Calculated properties

[HSE06] AsGeHgPSn (Pm): net spin moment = 0.00 μB/atom
[r²SCAN] Gd4NaS5 (I4/m): volumetric mass density = 6.14 g/cm3, energy relative to competing phases = 5 meV atom⁻¹, atomization energy per atom = 5.39 eV atom⁻¹, total DOS at the Fermi energy = 0.33 per eV per atom